Simulation summary

According to r2SCAN+rVV10, an Im-3m Nb(110)/P6_3/mmc MoSe2(0001) stack has a shortest distance across of 2.60 Å and an interface dipole of 0.06 eV.

At the r2SCAN+rVV10 level, Pm-3m CoAl(110) on Pnma Sb2S3(100) shows a shortest distance across of 2.18 Å and an interface dipole of 0.24 eV.